Q: What does HSE06 on r2SCAN geometries give for an In atom (bonded to 5 O; 3.67 Å from the defect) at an O vacancy with one H 2.7 Å away (charge -1; as H on metal; the missing O was bonded to 3 In and 1 Zn; the metals nearest to the vacant site are In at 1.5 Å, In at 2.1 Å, Zn at 2.2 Å, In at 2.4 Å and In at 3.7 Å) in amorphous indium-zinc oxide (2:1 In:Zn) (remark: such values missed their lab check, which had only other elements; a learned potential made the glass; it may ionize in a larger cell; metals trap two of the electrons, and in HSE06 such forms are almost never as stable as charge +1)?
A: The ¹¹⁵In quadrupolar coupling constant C_Q is 229 MHz.

Task: estimate the rev-vdW-DF2 result for an ordered monolayer of the phosphonic acid C7H9O3P (R-PO(OH)2 → RPO3H* + H*, R = benzyl, H* on a surface anion) on bare anatase TiO2(101) (5.17 molecules per nm², 2 per cell) (remark: this kind of calculation missed its lab check; protons moved, so the layer isn't quite the equation's product).
Answer: monolayer thickness (top atom of the uncoated surface to top atom of the molecules, excluding H) 7.8 Å

Q: What does harmonic transition-state theory on r2SCAN+rVV10//rev-vdW-DF2 give for the reaction AlCpI2* → AlCpI* + I* on Al/Co-terminated CoAl(110) (remark: the same calculation in rev-vdW-DF2 missed its lab check on barriers; a bond is so stretched that an adsorbate may be little more than its pieces; an adsorbate's ring lies on the surface, and has nearly left its metal; close to its periodic image, so may depend on the cell's size; the slab's lower magnetic state isn't used)?
A: The log10 k_fwd (s⁻¹) at 200 °C is 6.6, the log10 k_fwd (s⁻¹) at 300 °C is 7.6 and the log10 k_fwd (s⁻¹) at 400 °C is 8.3.

Task: estimate the ωB97M-V/C-PCM//B3LYP-D4 result for the aqueous cleavage of the Si-O bond of Si(OSiH3)(OH)F-OSiH3 (a cluster model of SiO2) by H3PO4 with H3O⁺ (3 further explicit waters, etchant at 1 mol/L, its parts already together, associative path) (remark: this method missed its lab check).
Answer: ΔG of the reactant complex vs. separated reactants (25 °C) 49.0 kJ mol⁻¹, relative Gibbs energy of TS1 (Si-O formation, 25 °C, separated reactants taken as zero) 59.4 kJ mol⁻¹, Gibbs free energy of the first intermediate (adduct) relative to the separated reactants at 25 °C 64.1 kJ mol⁻¹, Gibbs energy ΔG of transition state 2 (transfer of hydrogen) relative to the infinitely separated reactants at 25 °C 86.4 kJ mol⁻¹, Gibbs free energy change from the separated reactants to the second intermediate, an adduct, at 25 °C 74.4 kJ mol⁻¹ and relative Gibbs energy of the post-reaction complex (25 °C, separated reactants as zero) 52.0 kJ mol⁻¹

Task: estimate the ωB97M-V//ωB97X-D3(BJ) result for the Al(CH3CH)(C2H5)2 + HCl abstraction channel of the gas-phase Cl + Al(C2H5)3 reaction.
Answer: ΔH of reaction at 298 K -45.4 kJ mol⁻¹, free enthalpy of reaction ΔrG at 100 °C and 1 bar -57.3 kJ mol⁻¹, free enthalpy of reaction ΔrG at 200 °C and 1 bar -60.8 kJ mol⁻¹, free enthalpy of reaction ΔrG at 300 °C and 1 bar -64.3 kJ mol⁻¹ and free enthalpy of reaction ΔrG at 400 °C and 1 bar -67.8 kJ mol⁻¹

Q: What does r2SCAN+rVV10 give for the Mo(CO)6/GaN(10-10) adsorption system with a bare substrate (molecularly adsorbed at 1.01 per nm²)?
A: The net charge of the adsorbed species by Bader partitioning is -0.26 e and the adsorption-induced change in vacuum level, ΔE_vac is -0.33 eV.

Q: What does transition-state theory on HSE06-D3(BJ)//r2SCAN+rVV10 give for the ligand transfer F* + TiCl4 → Cl* + TiFCl3, which hands Cl to a top Sc atom (originally bonded to 6 F) on ScF3(100) at its sixfold site (1.62 nm² cell) (remark: r2SCAN+rVV10 missed its lab check on barriers; a higher saddle may lie on the way; a lower path may exist; the products lie above the transition state)?
A: The log10 of the surface reaction rate constant in s⁻¹ at 150 °C, from the adsorbed state is 4.5, the log10 of the surface reaction rate constant in s⁻¹ at 250 °C, from the adsorbed state is 6.2 and the log10 of the surface reaction rate constant in s⁻¹ at 350 °C, from the adsorbed state is 7.4.

Task: estimate the r2SCAN+rVV10 result for the reaction N-H* + BF3 → N-BF2* + HF (first ligand exchange) on β-Si3N4(0001) terminated with 6.0 NH2 and 6.0 NH groups per nm² (A_cell = 1.50 nm²).
Answer: post-reaction bond distance R(B-N) of the newly formed bond 1.39 Å